{"formula": "FeCo₄Ni₃", "sg": "P4̄m2", "xc": "MEAM (force field)", "G_Hill [GPa]": 84.72, "polycrystalline Young's modulus (Hill) [GPa]": 223.1, "elastic constant C11 [GPa]": 280.5, "elastic constant C12 [GPa]": 173.2, "elastic constant C13 [GPa]": 159.3, "elastic constant C33 [GPa]": 279.6}
{"formula": "cubic Mn₃Ga", "sg": "Fm3̄m", "xc": "PET-OMat-S (machine-learned potential)", "remark": "not the ground state", "G_Hill [GPa]": 61.28, "polycrystalline Young's modulus (Hill) [GPa]": 161.7, "elastic constant C11 [GPa]": 183.6, "elastic constant C12 [GPa]": 131.7, "elastic constant C44 [GPa]": 107.6, "ν_VRH": 0.319}
{"formula": "Ti2CuAl", "sg": "Pmmm", "xc": "PET-OMat-S (machine-learned potential)", "G_Hill [GPa]": 53.56, "polycrystalline Young's modulus (Hill) [GPa]": 138.9, "ν_VRH": 0.296, "polycrystalline longitudinal elastic wave velocity vl [km/s]": 6.032, "transverse acoustic velocity vT in polycrystalline form [km/s]": 3.244, "Debye temperature derived from elastic moduli [K]": 435.4}
{"formula": "ordered Si₀.₅Sn₀.₅", "sg": "C2/m", "xc": "r²SCAN", "G_Hill [GPa]": 42.16, "polycrystalline Young's modulus (Hill) [GPa]": 103.6, "ν_VRH": 0.229, "empirically predicted hardness HV [GPa]": 6.366, "polycrystalline longitudinal elastic wave velocity vl [km/s]": 5.152}
{"formula": "RuAs4", "sg": "P21/c", "xc": "PET-MAD-S 1.6 (machine-learned potential)", "G_Hill [GPa]": 73.21, "polycrystalline Young's modulus (Hill) [GPa]": 182.8, "ν_VRH": 0.248, "polycrystalline longitudinal elastic wave velocity vl [km/s]": 5.577, "transverse acoustic velocity vT in polycrystalline form [km/s]": 3.226, "Debye temperature derived from elastic moduli [K]": 400.1}
{"formula": "RuNi₃Ge₂Si₂", "sg": "Pm", "xc": "MACE-MPA-0 (machine-learned potential)", "G_Hill [GPa]": 70.38, "polycrystalline Young's modulus (Hill) [GPa]": 182.9, "ν_VRH": 0.299, "polycrystalline longitudinal elastic wave velocity vl [km/s]": 5.746, "transverse acoustic velocity vT in polycrystalline form [km/s]": 3.074, "Debye temperature derived from elastic moduli [K]": 431.0}
{"formula": "pyrophanite (MnTiO3)", "sg": "R-3", "xc": "GGA-PBE", "G_Hill [GPa]": 59.04, "polycrystalline Young's modulus (Hill) [GPa]": 157.6, "elastic constant C11 [GPa]": 288.4, "elastic constant C12 [GPa]": 145.8, "elastic constant C13 [GPa]": 93.59, "elastic constant C33 [GPa]": 216.9}
{"formula": "zinc blende Si₀.₅Ge₀.₅", "xc": "GFN1-xTB (tight binding)", "G_Hill [GPa]": 38.81, "polycrystalline Young's modulus (Hill) [GPa]": 99.55, "relative energy vs. the Pmna polymorph [meV atom⁻¹]": 18.47}
{"formula": "Sc₂Ga₂SiO₈", "sg": "C2/m", "xc": "SevenNet-0 (machine-learned potential)", "G_Hill [GPa]": 67.79, "polycrystalline Young's modulus (Hill) [GPa]": 178.0, "ν_VRH": 0.312, "polycrystalline longitudinal elastic wave velocity vl [km/s]": 7.752, "transverse acoustic velocity vT in polycrystalline form [km/s]": 4.048, "Debye temperature derived from elastic moduli [K]": 590.6}
{"formula": "In₂GaP₃", "sg": "I4̄m2", "xc": "GGA-PBEsol", "G_Hill [GPa]": 37.14, "polycrystalline Young's modulus (Hill) [GPa]": 95.00, "elastic constant C11 [GPa]": 128.3, "elastic constant C12 [GPa]": 30.36, "elastic constant C13 [GPa]": 55.24}
{"formula": "alpha-CsPbI3", "sg": "Pm-3m", "xc": "SevenNet-0+D3(BJ) (machine-learned potential)", "G_Hill [GPa]": 5.39, "polycrystalline Young's modulus (Hill) [GPa]": 14.63, "elastic constant C11 [GPa]": 39.50, "elastic constant C12 [GPa]": 5.83, "elastic constant C44 [GPa]": 1.88, "ν_VRH": 0.357}
{"formula": "Ti₂NbN₃", "sg": "P3̄m1", "xc": "PET-MAD-S 1.6 (machine-learned potential)", "G_Hill [GPa]": 134.2, "polycrystalline Young's modulus (Hill) [GPa]": 343.8, "elastic constant C11 [GPa]": 424.1, "elastic constant C12 [GPa]": 142.1, "elastic constant C13 [GPa]": 210.3, "elastic constant C33 [GPa]": 386.6}
{"formula": "ordered W₀.₇₅Mo₀.₂₅Si₂", "sg": "P2/m", "xc": "MACE-MPA-0 (machine-learned potential)", "G_Hill [GPa]": 195.3, "polycrystalline Young's modulus (Hill) [GPa]": 479.8}
{"formula": "MnFePt₃Ni₃", "sg": "P4̄m2", "xc": "MACE-MPA-0 (machine-learned potential)", "G_Hill [GPa]": 91.69, "polycrystalline Young's modulus (Hill) [GPa]": 240.3, "elastic constant C11 [GPa]": 287.6, "elastic constant C12 [GPa]": 175.3, "elastic constant C13 [GPa]": 165.8, "elastic constant C33 [GPa]": 310.8}
{"formula": "IrCoSi₄", "sg": "P4/mmm", "xc": "PET-OMat-S (machine-learned potential)", "G_Hill [GPa]": 51.02, "polycrystalline Young's modulus (Hill) [GPa]": 139.0, "elastic constant C11 [GPa]": 242.2, "elastic constant C12 [GPa]": 95.86, "elastic constant C13 [GPa]": 155.1, "elastic constant C33 [GPa]": 219.9}
{"formula": "Ti₄PtAl₇", "sg": "Pmmm", "xc": "EAM (force field)", "G_Hill [GPa]": 24.96, "polycrystalline Young's modulus (Hill) [GPa]": 67.06, "ν_VRH": 0.344, "polycrystalline longitudinal elastic wave velocity vl [km/s]": 4.700, "transverse acoustic velocity vT in polycrystalline form [km/s]": 2.295, "Debye temperature derived from elastic moduli [K]": 299.6}
{"formula": "K₂ReBr₆ (potassium hexabromorhenate)", "sg": "Fm3̄m", "case": "in the K₂ReCl₆ lattice", "xc": "r²SCAN", "G_Hill [GPa]": 17.35, "polycrystalline Young's modulus (Hill) [GPa]": 46.16, "elastic constant C11 [GPa]": 60.43, "elastic constant C12 [GPa]": 37.64, "elastic constant C44 [GPa]": 23.01, "largest local magnetic moment (spin contribution) [μB]": 2.461}
{"formula": "Fe₂Co₃PtNi₂", "sg": "Pmmm", "xc": "PET-OMat-S (machine-learned potential)", "G_Hill [GPa]": 90.87, "polycrystalline Young's modulus (Hill) [GPa]": 233.3, "ν_VRH": 0.284, "polycrystalline longitudinal elastic wave velocity vl [km/s]": 5.314, "transverse acoustic velocity vT in polycrystalline form [km/s]": 2.919, "Debye temperature derived from elastic moduli [K]": 426.8}
{"formula": "Cr₃ZrCN₃", "sg": "P3m1", "xc": "PET-OMat-S (machine-learned potential)", "G_Hill [GPa]": 151.5, "polycrystalline Young's modulus (Hill) [GPa]": 376.8, "elastic constant C11 [GPa]": 376.4, "elastic constant C12 [GPa]": 95.41, "elastic constant C13 [GPa]": 181.3, "elastic constant C33 [GPa]": 658.6}
{"formula": "YSc₂N₃", "sg": "P3̄m1", "xc": "MACE-MPA-0 (machine-learned potential)", "G_Hill [GPa]": 145.7, "polycrystalline Young's modulus (Hill) [GPa]": 346.8, "elastic constant C11 [GPa]": 379.6, "elastic constant C12 [GPa]": 90.79, "elastic constant C13 [GPa]": 86.87, "elastic constant C33 [GPa]": 392.3}
{"formula": "NbTaC2", "sg": "P4/mmm", "xc": "PET-MAD-S 1.6 (machine-learned potential)", "G_Hill [GPa]": 134.1, "polycrystalline Young's modulus (Hill) [GPa]": 337.9, "elastic constant C11 [GPa]": 401.8, "elastic constant C12 [GPa]": 231.9, "elastic constant C13 [GPa]": 67.75, "elastic constant C33 [GPa]": 574.8}
{"formula": "TiTaNb₂N₄", "sg": "R3̄m", "xc": "MACE-MPA-0 (machine-learned potential)", "G_Hill [GPa]": 111.7, "polycrystalline Young's modulus (Hill) [GPa]": 299.7, "elastic constant C11 [GPa]": 464.1, "elastic constant C12 [GPa]": 209.1, "elastic constant C13 [GPa]": 265.1, "elastic constant C33 [GPa]": 423.5}
{"formula": "willemite-II silicon nitride", "measured": "Si3N4 (P63/m): Young's modulus = 320 GPa (ceramic, 298 K, hot-pressed, density 3.12 g/cm3); Si3N4 (phase not stated): shear modulus = 123 GPa, Poisson's ratio = 0.24 (ceramic, hot-pressed)", "xc": "MACE-MPA-0 (machine-learned potential)", "G_Hill [GPa]": 152.8, "polycrystalline Young's modulus (Hill) [GPa]": 383.0, "elastic constant C11 [GPa]": 383.2, "elastic constant C12 [GPa]": 197.4, "elastic constant C44 [GPa]": 213.1, "ν_VRH": 0.254}
{"formula": "Ge₃C", "sg": "P3m1", "xc": "MACE-MPA-0 (machine-learned potential)", "G_Hill [GPa]": 36.21, "polycrystalline Young's modulus (Hill) [GPa]": 94.64, "elastic constant C11 [GPa]": 114.7, "elastic constant C12 [GPa]": 52.68, "elastic constant C13 [GPa]": 58.38, "elastic constant C33 [GPa]": 186.4}
{"formula": "wurtzite aluminum nitride", "sg": "P6₃mc", "case": "10 GPa", "measured": "AlN (P63mc) at ambient pressure: shear modulus = 130.8 GPa, Young's modulus = 350 GPa (typical value); AlN (hexagonal, P63mc) at ambient pressure: C12 = 140 GPa (single crystal, extracted by fitting measured SAW data, surface acoustic wave velocities); AlN (wurtzite, P63mc) at ambient pressure: C11 = 410 GPa (300 K), C13 = 100 GPa (300 K)", "xc": "LAK", "G_Hill [GPa]": 140.7, "polycrystalline Young's modulus (Hill) [GPa]": 354.4, "elastic constant C11 [GPa]": 459.2, "elastic constant C12 [GPa]": 171.6, "elastic constant C13 [GPa]": 133.4}
{"formula": "ordered In₀.₅Al₀.₅As", "sg": "P4̄m2", "case": "in the InAlP₂ lattice", "xc": "PET-OMat-S (machine-learned potential)", "G_Hill [GPa]": 26.15, "polycrystalline Young's modulus (Hill) [GPa]": 71.91, "elastic constant C11 [GPa]": 140.8, "elastic constant C12 [GPa]": 63.42, "elastic constant C13 [GPa]": 85.04, "elastic constant C33 [GPa]": 113.8}
{"formula": "Cr₃Fe₃Ge₂", "sg": "P6̄m2", "xc": "MACE-MPA-0 (machine-learned potential)", "G_Hill [GPa]": 53.80, "polycrystalline Young's modulus (Hill) [GPa]": 143.8, "elastic constant C11 [GPa]": 238.3, "elastic constant C12 [GPa]": 134.6, "elastic constant C13 [GPa]": 84.87, "elastic constant C33 [GPa]": 240.9}
{"formula": "Sc₂GeSiO₇", "sg": "Cm", "xc": "SevenNet-0 (machine-learned potential)", "G_Hill [GPa]": 57.34, "polycrystalline Young's modulus (Hill) [GPa]": 151.7, "ν_VRH": 0.323, "polycrystalline longitudinal elastic wave velocity vl [km/s]": 7.694, "transverse acoustic velocity vT in polycrystalline form [km/s]": 3.935, "Debye temperature derived from elastic moduli [K]": 568.0}
{"formula": "fcc nickel", "measured": "shear modulus = 80 GPa, Young's modulus = 210 GPa (298 K), C11 = 246.5 GPa (fcc), C12 = 150 GPa (rounded values), C44 = 122 GPa (single crystal, 298 K, zero magnetic field), Poisson's ratio = 0.3 (fcc, 298 K)", "xc": "SevenNet-l3i5 (machine-learned potential)", "G_Hill [GPa]": 85.90, "polycrystalline Young's modulus (Hill) [GPa]": 227.6, "elastic constant C11 [GPa]": 282.9, "elastic constant C12 [GPa]": 183.3, "elastic constant C44 [GPa]": 123.8, "ν_VRH": 0.325}
{"formula": "CoPtNi2Si4", "sg": "Pm", "xc": "PET-OMat-S (machine-learned potential)", "G_Hill [GPa]": 72.77, "polycrystalline Young's modulus (Hill) [GPa]": 191.6, "ν_VRH": 0.316, "polycrystalline longitudinal elastic wave velocity vl [km/s]": 5.894, "transverse acoustic velocity vT in polycrystalline form [km/s]": 3.055, "Debye temperature derived from elastic moduli [K]": 434.3}
{"formula": "Mn₃Co₅", "sg": "Im3̄m", "xc": "MEAM (force field)", "G_Hill [GPa]": 32.97, "polycrystalline Young's modulus (Hill) [GPa]": 93.29, "elastic constant C11 [GPa]": 184.3, "elastic constant C12 [GPa]": 181.6, "elastic constant C44 [GPa]": 103.6}
{"formula": "MgSiO3", "sg": "R32", "measured": "MgSiO3 (bridgmanite, Pnma): shear modulus = 184.2 GPa; MgSiO3 (phase not stated): Young's modulus = 90 GPa (ceramic)", "xc": "rigid-ion Morse (force field)", "G_Hill [GPa]": 75.23, "polycrystalline Young's modulus (Hill) [GPa]": 202.1, "elastic constant C11 [GPa]": 340.0, "elastic constant C12 [GPa]": 177.6, "elastic constant C13 [GPa]": 110.5, "elastic constant C33 [GPa]": 457.0}